Calculated properties

Calculations on Ca2PaSi6 (space group P-3m1) with PBEsol yield a crystallographic density D$_{x}$ of 4.19 g/cc and an electronic DOS g(E$_{F}$) of 0.82 per eV per atom.